First-principles data

| Compound | Symmetry | Theory | Result |
|---|---|---|---|
| YScIrO6 | P-31c | DFT (r2SCAN) | average on-site IFC (Y) 160 N/m; average on-site IFC (Sc) 227 N/m; average on-site IFC (Ir) 747 N/m; average on-site IFC (O) 207 N/m |
| NaAgPbBr4 | Imma | r2SCAN+rVV10 | average on-site IFC (Na) 33 N/m; average on-site IFC (Ag) 41 N/m; average on-site IFC (Pb) 65 N/m; average on-site IFC (Br) 46 N/m |
| YCu3V4O12 | C2/m | r2SCAN+U | average on-site IFC (Y) 126 N/m; average on-site IFC (Cu) 185 N/m; average on-site IFC (V) 291 N/m; average on-site IFC (O) 181 N/m |
| RbClO3 | R3m | DFT (r2SCAN) | average on-site IFC (Rb) 30 N/m; average on-site IFC (Cl) 802 N/m; average on-site IFC (O) 266 N/m |
| SrZnPdF6 | P312 | DFT (r2SCAN) | average on-site IFC (Sr) 119 N/m; average on-site IFC (Zn) 175 N/m; average on-site IFC (Pd) 239 N/m; average on-site IFC (F) 93 N/m |
| KMnSb | P4/nmm | r2SCAN+rVV10 | average on-site IFC (K) 33 N/m; average on-site IFC (Mn) 77 N/m; average on-site IFC (Sb) 96 N/m |
| CsTi2Cl7 | P2/c | r2SCAN+U+rVV10 | average on-site IFC (Cs) 25 N/m; average on-site IFC (Ti) 186 N/m; average on-site IFC (Cl) 82 N/m |
| La2TeF4 | R-3m | DFT (r2SCAN) | average on-site IFC (La) 157 N/m; average on-site IFC (Te) 84 N/m; average on-site IFC (F) 82 N/m |